Compound	Functional	Remark	200 °C forward rate constant, log10(k/s⁻¹)	300 °C forward rate constant, log10(k/s⁻¹)	400 °C forward rate constant, log10(k/s⁻¹)	log10 of the site-normalized backward rate constant in s⁻¹ at unit coverages, 300 °C
*BNB → *BN + *B over Ru(10-15)	harmonic transition-state theory on rev-vdW-DF2	this method missed its lab check on barriers	0.6	2.8	4.3	0.7